First-principles data

DFT (LDA) run on (In, F) co-substituted perovskite CaTiO3 (1 In on Ti sites and 1 F on O sites per 8 formula units), minimum-energy configuration among those sampled, fully optimized, P1 symmetry, a ≤ b ≤ c in pseudocubic notation (remark: not checked against measurements; functionals disagree on how polar it is; includes local shifts around the defects) finished: mean polar displacement of Ti along a = 0.025 Å, mean polar displacement of Ti along b = 0.018 Å, mean polar displacement of Ti along c = 0.023 Å
DFT-PBEsol run on rutile TiO2 with 2 La for Ti and 2 interstitial Li in 8 formula units, lowest arrangement found, stress-free, space group P1, the ideal rutile cell's axes a ≤ b (remark: not checked against measurements; the rutile cell is partly reconstructed; undoped rutile TiO2 comes out much too soft; includes local shifts around the defects) finished: mean polar displacement of Ti along a = 0.026 Å, mean polar displacement of Ti along b = 0.026 Å, mean polar displacement of Ti along c = 0.221 Å, ionic polarization from formal charges = 23.7 μC/cm²
DFT-PBEsol run on perovskite-type BaTiO3 in which carbon replaces 1 of the titanium atoms in 8 formula units, R3m, stress-free, axes apc ≤ bpc ≤ cpc (remark: not checked against measurements; functionals give different forms of the perovskite cell; includes local shifts around the defects) finished: mean polar displacement of Ti along a = 0.119 Å, mean polar displacement of Ti along b = 0.119 Å, mean polar displacement of Ti along c = 0.119 Å
r2SCAN+rVV10 run on Sr4Ti3O10:La,Na (RP structure, 1 La_Sr and 1 Na_Sr per 2 f.u.), lowest-energy ordering found, stress-free, space group P1, RP reference cell with a ≤ b (remark: not checked against measurements; the Ruddlesden-Popper cell can't hold tilts that may lower it; includes local shifts around the defects) finished: mean polar displacement of Ti along a = 0.014 Å, mean polar displacement of Ti along b = 0.002 Å, mean polar displacement of Ti along c = 0.027 Å
DFT (LDA) run on (110)-oriented SrTiO3/SrHfO3 perovskite superlattice, 2/2 superlattice, fully relaxed, space group Pc, pseudocubic axes with a ≤ b (remark: not checked against measurements; omits the quantum motion that keeps real SrTiO3 non-polar) finished: mean polar displacement of Ti along a = 0.007 Å, mean polar displacement of Ti along b = 0.007 Å, mean polar displacement of Ti along c = 0.130 Å
DFT (LDA) run on anatase TiO2 co-doped with 1 Sb on Ti and 1 N on O sites per 16 formula units, zero-stress geometry in Pm, lowest-energy atomic arrangement found, directions of the perfect anatase cell, taking a ≤ b (remark: not checked against measurements; includes local shifts around the defects) finished: mean polar displacement of Ti along a = 0.000 Å, mean polar displacement of Ti along b = 0.001 Å, mean polar displacement of Ti along c = 0.008 Å, ionic polarization from formal charges = 1.4 μC/cm²
DFT (LDA) run on (Na, F) co-substituted perovskite CaTiO3 (1 Na on Ca sites and 1 F on O sites per 8 formula units), Pm-symmetry configuration, lowest in energy of those found, stress σ = 0, pseudocubic directions with c ≥ b ≥ a (remark: not checked against measurements; the perovskite cell's tilts and polarity may come from its cation order; includes local shifts around the defects) finished: mean polar displacement of Ti along a = 0.020 Å, mean polar displacement of Ti along b = 0.000 Å, mean polar displacement of Ti along c = 0.069 Å
DFT (LDA) run on anatase TiO2 co-doped with 2 Y and 1 W on Ti sites per 16 formula units, most stable arrangement identified, P1 cell fully relaxed at 0 GPa, ideal anatase axis convention with a ≤ b (remark: not checked against measurements; includes local shifts around the defects) finished: mean polar displacement of Ti along a = 0.018 Å, mean polar displacement of Ti along b = 0.011 Å, mean polar displacement of Ti along c = 0.000 Å
DFT-PBEsol run on Ca-substituted Ruddlesden-Popper Sr4Ti3O10 (2 Ca on Sr sites per 2 f.u.), lowest arrangement found, stress-free, space group Pc, the ideal Ruddlesden-Popper cell's axes a ≤ b (remark: not checked against measurements; the Ruddlesden-Popper cell can't hold tilts that may lower it; includes local shifts around the defects) finished: mean polar displacement of Ti along a = 0.033 Å, mean polar displacement of Ti along b = 0.033 Å, mean polar displacement of Ti along c = 0.005 Å